Computed values

According to r²SCAN, Bi substituting for Te in Li8N2Te (I41md) (1 in 4) has a unit cell dimension a of 7.171 Å, an average distance from the impurity site to the 12 nearest atoms of 2.963 Å and a volumetric strain based on volume per atom of 0.493 %. According to r²SCAN, Au incorporated on the Cd sublattice (Au_Cd) in Cd2SnSe4 (I-42m) (1/10 substitution) has a unit cell dimension a of 6.154 Å, a lattice constant c of 11.05 Å, an average distance from the impurity site to the 4 nearest atoms of 2.574 Å and a volumetric strain based on volume per atom of -0.387 %. At the HSE06 level, Se incorporated on the Te sublattice (Se_Te) in TiSnTe4 (I-4) (1/32 substitution) shows a unit cell dimension a of 6.338 Å, a lattice constant c of 11.31 Å, an average distance from the impurity site to the 2 nearest atoms of 2.481 Å and a volumetric strain based on volume per atom of -0.245 %. At the r²SCAN level, As incorporated on the Mg sublattice (As_Mg) in MgGeP2 (I-42d) (1/8 substitution) shows a unit cell dimension a of 5.843 Å, a lattice constant c of 10.31 Å, an average distance from the impurity site to the 4 nearest atoms of 2.513 Å and a volumetric strain based on volume per atom of 0.084 %. At the r²SCAN level, W substituting for Zr in MgZr2As2 (P4/mbm) (1 in 12) shows a unit cell dimension a of 7.326 Å, a lattice constant c of 3.565 Å, an average distance from the impurity site to the 13 nearest atoms of 3.036 Å and a volumetric strain based on volume per atom of -1.616 %. According to r²SCAN, Cd incorporated on the In sublattice (Cd_In) in Ti5In2Bi (I4/mmm) (1/8 substitution) has a unit cell dimension a of 4.203 Å, a lattice constant c of 16.97 Å, an average distance from the impurity site to the 12 nearest atoms of 2.988 Å and a volumetric strain based on volume per atom of -0.158 %. At the r²SCAN level, NaCl shows a unit cell dimension a of 5.586 Å. In experiments on NaCl (Fm-3m), a = 5.64 Å. At the r²SCAN level, In6AsSb5 (C2) shows a unit cell dimension a of 6.472 Å, a unit-cell edge length b of 19.48 Å and a lattice constant c of 6.491 Å. According to HSE06, Ga incorporated on the Al sublattice (Ga_Al) in K2Al2O3F2 (C2/m) (12.5% Ga-doped) has a unit cell dimension a of 11.32 Å, a unit-cell edge length b of 8.219 Å, a lattice constant c of 6.173 Å, an average distance from the impurity site to the 4 nearest atoms of 1.817 Å and a volumetric strain based on volume per atom of 0.848 %. According to GGA-PBEsol, CdCN2 (I-42d) has a unit cell dimension a of 9.727 Å, a lattice constant c of 5.652 Å, a calculated density of 3.787 g/cm3, a mean distance to the closest neighbouring atom of 1.470 Å and a minimum interatomic distance of 1.232 Å. According to r2SCAN+D3(BJ), TaSn2S3Se3 (Cm) has a unit cell dimension a of 13.68 Å, a unit-cell edge length b of 3.618 Å, a lattice constant c of 8.977 Å, a calculated density of 5.781 g/cm3, a mean distance to the closest neighbouring atom of 2.560 Å and a conventional unit-cell parameter β of 103.7 degrees. According to r²SCAN, A15 V3Ge (Pm-3n) has a unit cell dimension a of 4.740 Å, a calculated density of 7.031 g/cm3, a mean distance to the closest neighbouring atom of 2.440 Å and an average bond length from Ge to its 12 closest atoms of 2.650 Å. Experimentally, it has a = 4.769 Å (beta-W type (A15), X-ray diffraction). According to r²SCAN, Mg6VFeO8 (P4/mmm) has a unit cell dimension a of 4.220 Å and a lattice constant c of 8.549 Å. According to r²SCAN, Mn3Ru2CoAs3 (Amm2) has a unit cell dimension a of 3.650 Å, a unit-cell edge length b of 11.15 Å, a lattice constant c of 6.273 Å, a calculated density of 8.461 g/cm3, a mean distance to the closest neighbouring atom of 2.445 Å and a minimum interatomic distance of 2.323 Å. At the r²SCAN level, Ni3Ag3Al2 (Pmm2) shows a unit cell dimension a of 4.309 Å, a unit-cell edge length b of 5.459 Å, a lattice constant c of 4.679 Å, a calculated density of 8.352 g/cm3, a mean distance to the closest neighbouring atom of 2.611 Å and an average bond length from Ni to its 12 closest atoms of 2.684 Å. At the r²SCAN level, Ba2Pt6GaAs (R-3m) shows a unit cell dimension a of 6.692 Å, a lattice constant c of 16.93 Å, a calculated density of 12.07 g/cm3, a mean distance to the closest neighbouring atom of 2.628 Å and a minimum interatomic distance of 2.449 Å.